Calculated properties

Compound  Symmetry  System  Functional  Remark  Result
orthorhombic Lu$_9$ZnGa$_2$ intermetallic  Cmmm, orthorhombic  in the unit cell of Y$_9$ZnGa$_2$  r2SCAN  -  calculated bandgap energy 0.00 eV
hexagonal KCdCO$_3$F  P$\bar{6}$m2, hexagonal  P = 3 GPa  PBEsol  doubtful  directional harmonic mean hole mass ⟨1/m$_h$*⟩⁻¹ 6.574 m0